Computed values

KC6O3NH2Cl2 (P-1) by r²SCAN+rVV10 -> Bader volume averaged over K sites 19.2 Å³, Bader volume averaged over C sites 9.2 Å³, Bader volume averaged over O sites 15.5 Å³, Bader volume averaged over N sites 7.3 Å³, Bader volume averaged over H sites 6.1 Å³, Bader volume averaged over Cl sites 29.8 Å³
AuMn<sub>2</sub>Zr<sub>6</sub> (No. 71) by DFT-r2SCAN -> Bader volume averaged over Zr sites 18.7 Å³, Bader volume averaged over Mn sites 21.2 Å³, Bader volume averaged over Au sites 30.4 Å³